DFT results

Na3ClI2 (space group P-3m1, no. 164), +1.5% (0001) biaxial strain
functional: r2SCAN meta-GGA
calculated bandgap: 4.06 eV

ordered HgSe0.25Te0.75 (space group I-42m, no. 121)
functional: r2SCAN meta-GGA
calculated bandgap: 0.00 eV